Within rev-vdW-DF2, the NCO adsorbate on Cu(111) is found to have a net Bader charge on the adsorbate of -0.58 e, a work function change on adsorption (one adsorbate per 0.9 nm²) of 0.29 eV and a highest harmonic wavenumber of the adsorbate of 2206 cm-1.
Within ωB97M-V without VV10//ωB97X-D3(BJ), gaseous OsCl (name: osmium monochloride) is found to have a dipole moment of 2.95 D.
Within r²SCAN on HSE06 geometries, the (Vac_Si + Vac_C) complex in zincblende SiC (3C, charge state +1, S = 3/2, approx. C_3v symmetry) (remark: a state with opposed spins is lower; not HSE06's ground state) is found to have a net spin on all the C atoms of 2.83 electrons and a net spin on all the Si atoms of 0.17 electrons.
The reaction Ta-O + H2 → Ta-H + H-O of one molecule with one Ta-O bond in amorphous-phase Ta2O5 (breaking one 1.98 Å bond picked so that both TS and product lie low in energy, where the target Ta has 5 bonds to O and the outgoing O has 2 to Ta meeting at 105°) was studied in rev-vdW-DF2 on r²SCAN+rVV10 geometries (remark: not checked against measurements; a learned potential made the glass; the search is unsure in glasses with a metal), where its energy of the molecule beside the bond before it reacts (relative to the free gas and the empty glass) equals 0.01 eV.